L12 Fe3Ni (Pm-3m) by PBEsol → compression modulus 181 GPa
orthorhombic Al3AsSb2 (Imm2, no. 44) by PBE → compression modulus 54 GPa
tetragonal Na2MgF4 (I4/mmm, no. 139) by PET-MAD-S 1.6 (machine-learned potential) → compression modulus 62 GPa
fcc Mg by AM05 → compression modulus 38 GPa [measured: Mg (P63/mmc): bulk modulus = 35.4 GPa (300 K)]